Simulation summary

Compound  Symmetry  System  Theory  Remark  Surface energy σ [J m⁻²]  measured
cubic Ni  #225  (111) face, film thickness 16.2 Å  PBEsol  doubtful: it includes the strain energy of another functional's geometry  2.31  Ni (Fm-3m): mean surface energy = 1.9 J/m² (at high temperature, weighted wire creep)
orthorhombic AlIn<sub>2</sub>NAs<sub>2</sub>  #44  (100) face, film thickness 7.7 Å  r2SCAN  doubtful: it includes the strain energy of another functional's geometry  0.40  -
monoclinic ordered Ga<sub>0.4</sub>Al<sub>0.6</sub>As  #8  (11-20) face, film thickness 4.0 Å  r2SCAN  -  0.64  -
trigonal magnesium cadmium zinc oxide (MgCdZn<sub>2</sub>O<sub>4</sub>)  #156  (11-20) face, film thickness 4.9 Å  LDA  -  1.20  -